Relaxed structures from a DFT study of these cases, among others:
- the reaction H(surface) + HBr(g) → Br(surface) + H2(g) on 4H-SiC(000-1), with one H on each top C atom, after replacing 1.0 H per nm² by Br
- the reaction H(surface) + 1/2 Br2(g) → Br(surface) + 1/2 H2(g) on 4H-SiC(000-1), with one H on each top C atom, after replacing 1.0 H per nm² by Br
- the removal of one surface atom as Si(g) on 4H-SiC(000-1), with one H on each top C atom
- the reaction H(surface) + HBr(g) → Br(surface) + H2(g) on 4H-SiC(000-1), with one H on each top C atom, after replacing 3.1 H per nm² by Br
- the reaction H(surface) + 1/2 Br2(g) → Br(surface) + 1/2 H2(g) on 4H-SiC(000-1), with one H on each top C atom, after replacing 3.1 H per nm² by Br
- the reaction H(surface) + HBr(g) → Br(surface) + H2(g) on 4H-SiC(000-1), with one H on each top C atom, after replacing 6.1 H per nm² by Br
- the reaction H(surface) + 1/2 Br2(g) → Br(surface) + 1/2 H2(g) on 4H-SiC(000-1), with one H on each top C atom, after replacing 6.1 H per nm² by Br
- the removal of one surface atom as SiBr4(g) on 4H-SiC(000-1), with one H on each top C atom, after replacing 6.1 H per nm² by Br

They can include metastable forms and reference structures, such as a clean host or a free molecule. Learned potentials proposed many of the starting structures, and made any amorphous part.

The surface at one coverage (BrC48H23Si48), relaxed in r2SCAN+rVV10 with the first 36 atoms held:
120
Lattice="10.6518 0 0 -5.3259 9.2248 0 0 0 30" pbc="T T F"
H 0 0 2
H 5.326 0 2
H 2.663 1.537 2
H 7.989 1.537 2
H 0 3.075 2
H 5.326 3.075 2
H -2.663 4.612 2
H 2.663 4.612 2
H 0 6.15 2
H 5.326 6.15 2
H -2.663 7.687 2
H 2.663 7.687 2
Si 0 0 3.491
Si 5.326 0 3.491
Si 2.663 1.537 3.491
Si 7.989 1.537 3.491
Si 0 3.075 3.491
Si 5.326 3.075 3.491
Si -2.663 4.612 3.491
Si 2.663 4.612 3.491
Si 0 6.15 3.491
Si 5.326 6.15 3.491
Si -2.663 7.687 3.491
Si 2.663 7.687 3.491
C 3.551 0 4.114
C 8.877 0 4.114
C 0.888 1.537 4.114
C 6.214 1.537 4.114
C -1.775 3.075 4.114
C 3.551 3.075 4.114
C 0.888 4.612 4.114
C 6.213 4.612 4.114
C -1.775 6.15 4.114
C 3.551 6.15 4.114
C -4.438 7.687 4.114
C 0.888 7.687 4.114
Si 3.551 0 6.005
Si 8.876 0 6.005
Si 0.888 1.538 6.005
Si 6.213 1.538 6.005
Si -1.776 3.075 6.005
Si 3.551 3.075 6.005
Si 0.887 4.613 6.005
Si 6.213 4.612 6.005
Si -1.775 6.15 6.005
Si 3.55 6.15 6.005
Si -4.438 7.687 6.005
Si 0.887 7.687 6.005
C 0 0 6.639
C 5.326 0 6.639
C 2.663 1.537 6.639
C 7.989 1.538 6.639
C 0 3.075 6.639
C 5.326 3.075 6.639
C -2.663 4.613 6.639
C 2.663 4.612 6.639
C 0 6.15 6.639
C 5.326 6.15 6.639
C -2.663 7.688 6.639
C 2.663 7.687 6.639
Si 0 0 8.522
Si 5.326 0 8.523
Si 2.664 1.54 8.523
Si 7.986 1.537 8.523
Si 0.001 3.077 8.523
Si 5.326 3.075 8.523
Si -2.663 4.612 8.523
Si 2.663 4.612 8.523
Si 0 6.15 8.523
Si 5.327 6.148 8.523
Si -2.662 7.685 8.523
Si 2.66 7.687 8.523
C 1.775 0 9.152
C 7.101 0 9.152
C -0.888 1.537 9.152
C 4.439 1.537 9.152
C 1.775 3.075 9.152
C 7.101 3.075 9.152
C -0.888 4.613 9.152
C 4.438 4.612 9.152
C -3.551 6.15 9.152
C 1.775 6.149 9.152
C -0.887 7.687 9.152
C 4.438 7.688 9.152
Si 1.798 0 11.041
Si 7.102 0 11.044
Si 4.44 1.537 11.044
Si -0.9 1.557 11.041
Si 1.774 3.074 11.044
Si 7.1 3.076 11.044
Si -0.889 4.614 11.044
Si 4.437 4.61 11.044
Si 1.774 6.148 11.044
Si -3.551 6.15 11.044
Si -0.886 7.687 11.044
Si 4.426 7.667 11.041
C 0 0 11.607
C 5.327 0 11.638
C 2.665 1.539 11.639
C 7.986 1.538 11.64
C 0 3.077 11.64
C 5.325 3.075 11.639
C -2.664 4.613 11.639
C 2.662 4.611 11.638
C -0.001 6.15 11.639
C 5.326 6.147 11.64
C -2.661 7.686 11.64
C 2.66 7.686 11.64
H 5.327 -0.001 12.739
H 2.662 1.532 12.739
H 7.992 1.539 12.739
H -0.004 3.072 12.739
H 5.326 3.075 12.739
H -2.664 4.613 12.739
H 2.662 4.611 12.739
H -0.001 6.15 12.74
H 5.322 6.152 12.739
H -2.664 7.691 12.739
H 2.666 7.685 12.739
Br -0.001 0 13.61

The surface at one coverage (Br3C48H21Si48), relaxed in r2SCAN+rVV10 with the first 36 atoms held:
120
Lattice="10.6518 0 0 -5.3259 9.2248 0 0 0 30" pbc="T T F"
H 0 0 2
H 5.326 0 2
H 2.663 1.537 2
H 7.989 1.537 2
H 0 3.075 2
H 5.326 3.075 2
H -2.663 4.612 2
H 2.663 4.612 2
H 0 6.15 2
H 5.326 6.15 2
H -2.663 7.687 2
H 2.663 7.687 2
Si 0 0 3.491
Si 5.326 0 3.491
Si 2.663 1.537 3.491
Si 7.989 1.537 3.491
Si 0 3.075 3.491
Si 5.326 3.075 3.491
Si -2.663 4.612 3.491
Si 2.663 4.612 3.491
Si 0 6.15 3.491
Si 5.326 6.15 3.491
Si -2.663 7.687 3.491
Si 2.663 7.687 3.491
C 3.551 0 4.114
C 8.877 0 4.114
C 0.888 1.537 4.114
C 6.214 1.537 4.114
C -1.775 3.075 4.114
C 3.551 3.075 4.114
C 0.888 4.612 4.114
C 6.213 4.612 4.114
C -1.775 6.15 4.114
C 3.551 6.15 4.114
C -4.438 7.687 4.114
C 0.888 7.687 4.114
Si 3.551 0 6.005
Si 8.877 0 6.005
Si 0.887 1.538 6.005
Si 6.214 1.538 6.005
Si -1.776 3.075 6.005
Si 3.55 3.075 6.005
Si 0.887 4.612 6.005
Si 6.214 4.612 6.005
Si -1.776 6.15 6.005
Si 3.551 6.15 6.005
Si -4.438 7.687 6.005
Si 0.887 7.687 6.005
C 0 0 6.639
C 5.326 0 6.639
C 2.663 1.537 6.639
C 7.989 1.537 6.639
C 0 3.075 6.639
C 5.326 3.075 6.639
C -2.663 4.612 6.639
C 2.663 4.612 6.639
C 5.326 6.15 6.639
C 0 6.15 6.639
C -2.663 7.687 6.639
C 2.663 7.687 6.639
Si 0 0 8.523
Si 5.326 0 8.523
Si 2.663 1.537 8.522
Si 7.988 1.539 8.523
Si -0.001 3.077 8.523
Si 5.328 3.075 8.523
Si -2.663 4.612 8.524
Si 2.663 4.612 8.523
Si -0.001 6.148 8.523
Si 5.328 6.15 8.523
Si -2.664 7.685 8.523
Si 2.663 7.687 8.522
C 1.775 0 9.151
C 7.101 0 9.151
C -0.888 1.537 9.151
C 4.439 1.537 9.151
C 1.775 3.075 9.151
C 7.101 3.075 9.152
C -0.888 4.612 9.152
C 4.437 4.612 9.151
C -3.551 6.15 9.152
C 1.775 6.149 9.151
C -0.888 7.688 9.151
C 4.438 7.687 9.151
Si 7.122 0.002 11.043
Si -0.898 1.554 11.043
Si 4.428 1.557 11.043
Si 1.762 3.057 11.043
Si 7.101 3.075 11.046
Si -0.889 4.612 11.047
Si 4.458 4.612 11.043
Si -3.551 6.149 11.046
Si 1.763 6.168 11.043
Si -0.898 7.67 11.043
Si 4.428 7.668 11.043
Si -3.529 9.223 11.043
C 5.326 0.001 11.609
C 2.662 1.537 11.642
C 7.988 1.54 11.641
C -0.002 3.076 11.641
C 5.327 3.076 11.641
C -2.664 4.612 11.639
C 2.661 4.612 11.609
C -0.002 6.149 11.641
C 5.327 6.149 11.641
C -2.663 7.685 11.641
C 2.663 7.687 11.642
C -5.326 9.224 11.609
H 2.663 1.537 12.74
H 7.992 1.534 12.74
H 0 3.069 12.74
H 5.321 3.076 12.74
H -2.664 4.613 12.739
H 5.321 6.148 12.74
H 0.001 6.155 12.74
H -2.66 7.69 12.74
H 2.663 7.687 12.74
Br 5.325 0.001 13.605
Br 2.66 4.612 13.605
Br 5.325 9.224 13.605

The surface at one coverage (Br6C48H18Si48), relaxed in r2SCAN+rVV10 with the first 36 atoms held:
120
Lattice="10.6518 0 0 -5.3259 9.2248 0 0 0 30" pbc="T T F"
H 0 0 2
H 5.326 0 2
H 2.663 1.537 2
H 7.989 1.537 2
H 0 3.075 2
H 5.326 3.075 2
H -2.663 4.612 2
H 2.663 4.612 2
H 0 6.15 2
H 5.326 6.15 2
H -2.663 7.687 2
H 2.663 7.687 2
Si 0 0 3.491
Si 5.326 0 3.491
Si 2.663 1.537 3.491
Si 7.989 1.537 3.491
Si 0 3.075 3.491
Si 5.326 3.075 3.491
Si -2.663 4.612 3.491
Si 2.663 4.612 3.491
Si 0 6.15 3.491
Si 5.326 6.15 3.491
Si -2.663 7.687 3.491
Si 2.663 7.687 3.491
C 3.551 0 4.114
C 8.877 0 4.114
C 0.888 1.537 4.114
C 6.214 1.537 4.114
C -1.775 3.075 4.114
C 3.551 3.075 4.114
C 0.888 4.612 4.114
C 6.213 4.612 4.114
C -1.775 6.15 4.114
C 3.551 6.15 4.114
C -4.438 7.687 4.114
C 0.888 7.687 4.114
Si 3.551 0 6.005
Si 8.88 0 6.01
Si 0.886 1.534 6.01
Si 6.217 1.538 6.002
Si -1.776 3.076 6.005
Si 3.549 3.071 6.002
Si 0.885 4.609 6.002
Si 6.211 4.616 6.002
Si 3.55 6.149 6.005
Si -1.777 6.154 6.002
Si -4.44 7.691 6.01
Si 0.891 7.687 6.002
C 5.331 0 6.63
C 2.66 1.533 6.643
C 7.994 1.537 6.643
C -0.002 3.07 6.643
C 5.326 3.075 6.626
C -2.665 4.617 6.63
C 2.66 4.608 6.63
C 0 6.15 6.626
C 5.324 6.155 6.643
C -2.666 7.691 6.643
C 2.668 7.688 6.643
C 0 0 6.665
Si 5.329 0 8.509
Si 2.663 1.534 8.529
Si 7.992 1.54 8.529
Si -0.004 3.073 8.529
Si 5.326 3.075 8.503
Si -2.665 4.615 8.509
Si 2.661 4.61 8.509
Si 0 6.15 8.503
Si 5.322 6.152 8.529
Si -2.663 7.691 8.529
Si 2.666 7.685 8.529
Si 0 0 8.564
C 4.441 1.536 9.125
C 7.101 3.078 9.125
C -0.891 4.614 9.125
C 4.435 4.611 9.125
C 1.775 6.146 9.125
C -0.885 7.689 9.125
C 1.78 0 9.198
C 7.105 0 9.152
C -0.89 1.542 9.198
C 1.773 3.071 9.152
C -3.553 6.153 9.152
C 4.436 7.683 9.198
Si 7.075 0 11.046
Si 4.464 1.538 11.01
Si 1.788 3.097 11.046
Si 7.087 3.097 11.01
Si -0.901 4.636 11.009
Si 4.425 4.589 11.009
Si -3.538 6.127 11.046
Si 1.761 6.127 11.01
Si -0.862 7.687 11.01
Si 1.773 0 11.114
Si -0.887 1.536 11.113
Si 4.439 7.689 11.113
C 5.315 0 11.616
C 2.689 1.556 11.636
C 7.958 1.552 11.636
C 0.002 3.108 11.636
C 5.325 3.075 11.587
C -2.658 4.604 11.616
C 2.667 4.621 11.616
C 0 6.15 11.587
C 5.328 6.117 11.636
C -2.636 7.668 11.636
C 2.632 7.673 11.636
C -0.001 0 11.716
H 5.303 0 12.712
H 5.325 3.075 12.682
H -2.652 4.592 12.712
H 2.674 4.632 12.712
H 0 6.149 12.682
H -0.001 -0.001 12.817
Br 2.949 1.71 13.607
Br 7.696 1.7 13.607
Br 0.004 3.409 13.607
Br 5.331 5.815 13.607
Br -2.377 7.515 13.607
Br 2.37 7.525 13.607

The surface at one coverage (Br9C48H15Si48), relaxed in r2SCAN+rVV10 with the first 36 atoms held:
120
Lattice="10.6518 0 0 -5.3259 9.2248 0 0 0 30" pbc="T T F"
H 0 0 2
H 5.326 0 2
H 2.663 1.537 2
H 7.989 1.537 2
H 0 3.075 2
H 5.326 3.075 2
H -2.663 4.612 2
H 2.663 4.612 2
H 0 6.15 2
H 5.326 6.15 2
H -2.663 7.687 2
H 2.663 7.687 2
Si 0 0 3.491
Si 5.326 0 3.491
Si 2.663 1.537 3.491
Si 7.989 1.537 3.491
Si 0 3.075 3.491
Si 5.326 3.075 3.491
Si -2.663 4.612 3.491
Si 2.663 4.612 3.491
Si 0 6.15 3.491
Si 5.326 6.15 3.491
Si -2.663 7.687 3.491
Si 2.663 7.687 3.491
C 3.551 0 4.114
C 8.877 0 4.114
C 0.888 1.537 4.114
C 6.214 1.537 4.114
C -1.775 3.075 4.114
C 3.551 3.075 4.114
C 0.888 4.612 4.114
C 6.213 4.612 4.114
C -1.775 6.15 4.114
C 3.551 6.15 4.114
C -4.438 7.687 4.114
C 0.888 7.687 4.114
Si 3.552 0 6.002
Si 8.874 0 6.009
Si 0.885 1.539 6.005
Si 6.217 1.538 6.007
Si 3.552 3.076 6.003
Si 8.876 3.073 6.011
Si 0.887 4.61 6.006
Si 6.216 4.614 6.004
Si -1.775 6.146 6.005
Si 3.549 6.151 6.005
Si -4.439 7.69 6.002
Si 0.886 7.685 6.005
C 5.33 0 6.634
C 10.648 0.003 6.638
C 2.662 1.539 6.626
C 5.331 3.077 6.634
C -2.661 4.609 6.647
C 2.662 4.613 6.637
C 0.001 6.144 6.641
C 5.326 6.153 6.63
C -2.662 7.685 6.626
C 2.658 7.688 6.644
C 7.991 1.537 6.656
C -0.004 3.076 6.651
Si 0.002 -0.001 8.52
Si 5.326 0.003 8.515
Si 2.661 1.535 8.503
Si 7.994 1.538 8.549
Si -0.001 3.078 8.541
Si 5.325 3.075 8.514
Si 2.663 4.61 8.519
Si 7.987 4.611 8.534
Si 0 6.147 8.525
Si 5.325 6.153 8.508
Si -2.661 7.684 8.502
Si 2.659 7.689 8.529
C 4.434 1.541 9.136
C 4.441 4.617 9.15
C -0.884 7.684 9.142
C -3.547 9.219 9.137
C 7.1 0.004 9.198
C -0.876 1.538 9.206
C 1.775 3.07 9.162
C 7.098 3.072 9.193
C -0.892 4.619 9.206
C 1.774 6.146 9.178
C 7.099 6.149 9.152
C 4.433 7.688 9.156
C 4.429 1.544 10.747
C -3.541 9.21 10.75
C 7.101 0.007 10.844
C 1.779 3.074 10.786
C 7.1 3.071 10.834
C 4.441 4.617 10.77
C 1.775 6.146 10.814
C 7.095 6.152 10.773
C -0.88 7.688 10.757
C 4.433 7.69 10.777
C -0.87 1.539 10.854
C -0.894 4.622 10.856
Si 0.947 1.51 11.439
Si 6.166 1.542 11.445
Si 3.555 3.081 11.43
Si 0.898 4.599 11.443
Si 6.205 4.624 11.419
Si 3.56 6.148 11.416
Si -1.799 6.192 11.432
Si 0.877 7.686 11.433
Si 6.208 7.689 11.428
Si -1.765 9.223 11.404
Si -1.776 3.075 11.471
Si 3.566 9.218 11.45
H 3.554 3.116 12.889
H 6.168 7.694 12.887
H -1.7 9.197 12.853
Br 1.405 1.267 13.618
Br 5.798 1.567 13.63
Br 0.975 4.474 13.629
Br 6.155 4.661 13.603
Br 3.588 6.126 13.603
Br -2.021 6.532 13.612
Br 0.823 7.72 13.616
Br 3.728 9.212 13.639
Br 8.864 3.081 13.658

The surface at one coverage (Br12C48H12Si48), relaxed in r2SCAN+rVV10 with the first 36 atoms held:
120
Lattice="10.6518 0 0 -5.3259 9.2248 0 0 0 30" pbc="T T F"
H 0 0 2
H 5.326 0 2
H 2.663 1.537 2
H 7.989 1.537 2
H 0 3.075 2
H 5.326 3.075 2
H -2.663 4.612 2
H 2.663 4.612 2
H 0 6.15 2
H 5.326 6.15 2
H -2.663 7.687 2
H 2.663 7.687 2
Si 0 0 3.491
Si 5.326 0 3.491
Si 2.663 1.537 3.491
Si 7.989 1.537 3.491
Si 0 3.075 3.491
Si 5.326 3.075 3.491
Si -2.663 4.612 3.491
Si 2.663 4.612 3.491
Si 0 6.15 3.491
Si 5.326 6.15 3.491
Si -2.663 7.687 3.491
Si 2.663 7.687 3.491
C 3.551 0 4.114
C 8.877 0 4.114
C 0.888 1.537 4.114
C 6.214 1.537 4.114
C -1.775 3.075 4.114
C 3.551 3.075 4.114
C 0.888 4.612 4.114
C 6.213 4.612 4.114
C -1.775 6.15 4.114
C 3.551 6.15 4.114
C -4.438 7.687 4.114
C 0.888 7.687 4.114
Si 3.551 0 6.005
Si 8.877 0 6.005
Si 0.888 1.537 6.005
Si 6.214 1.537 6.005
Si -1.775 3.075 6.005
Si 3.551 3.075 6.005
Si 0.888 4.612 6.005
Si 6.214 4.612 6.005
Si -1.775 6.15 6.005
Si 3.551 6.15 6.005
Si -4.438 7.687 6.005
Si 0.888 7.687 6.005
C 0 0 6.639
C 5.326 0 6.639
C 2.663 1.537 6.639
C 7.989 1.537 6.639
C 0 3.075 6.639
C 5.326 3.075 6.639
C -2.663 4.612 6.639
C 2.663 4.612 6.639
C 0 6.15 6.639
C 5.326 6.15 6.639
C -2.663 7.687 6.639
C 2.663 7.687 6.639
Si 0 0 8.522
Si 5.326 0 8.522
Si 2.663 1.537 8.522
Si 7.989 1.537 8.522
Si 0 3.075 8.522
Si 5.326 3.075 8.522
Si -2.663 4.612 8.522
Si 2.663 4.612 8.522
Si 0 6.15 8.522
Si 5.326 6.15 8.522
Si -2.663 7.687 8.522
Si 2.663 7.687 8.522
C 1.775 0 9.168
C 7.101 0 9.168
C -0.888 1.537 9.168
C 4.438 1.537 9.168
C 1.775 3.075 9.168
C 7.101 3.075 9.168
C -0.888 4.612 9.168
C 4.438 4.612 9.168
C -3.551 6.15 9.168
C 1.775 6.15 9.168
C -0.888 7.687 9.168
C 4.438 7.687 9.168
C 1.776 0 10.796
C 7.102 0 10.796
C -0.887 1.537 10.796
C 4.439 1.537 10.796
C 1.776 3.075 10.796
C 7.102 3.075 10.796
C -0.887 4.612 10.796
C 4.439 4.612 10.796
C -3.55 6.149 10.796
C 1.776 6.149 10.796
C -0.887 7.687 10.796
C 4.439 7.687 10.796
Si 3.551 0 11.434
Si 8.877 0 11.434
Si 0.888 1.537 11.434
Si 6.214 1.537 11.434
Si -1.775 3.075 11.434
Si 3.551 3.075 11.434
Si 0.888 4.612 11.434
Si 6.214 4.612 11.434
Si -1.775 6.149 11.434
Si 3.551 6.149 11.434
Si -4.438 7.687 11.434
Si 0.888 7.687 11.434
Br 3.55 0 13.605
Br 8.876 0 13.604
Br 0.887 1.538 13.605
Br 6.213 1.538 13.604
Br -1.776 3.075 13.604
Br 3.55 3.075 13.605
Br 0.887 4.613 13.604
Br 6.213 4.613 13.604
Br -1.776 6.15 13.605
Br 3.55 6.15 13.604
Br -4.439 7.688 13.605
Br 0.887 7.688 13.604
